Simulation summary

| formula | space group | theory | B_0 [GPa] |
|---|---|---|---|
| Y2Sc3InSb6 | Cm | PET-OMat-S (machine-learned potential) | 56 |